First-principles data

formula, symmetry, system, method, result
PbCdSSe, R3m, "(11-20)-oriented surface, 10.6-Å-thick slab", DFT (PBE), ionization energy 5.2 eV
SiO2 (silicon(IV) oxide), C2, "Al dopant on a Si site (Al_Si) (site 3 of 3), 1/8 substitution", PBE+D3(BJ), net spin moment of the cell 1 μB; largest spin moment on one atom 0.184 μB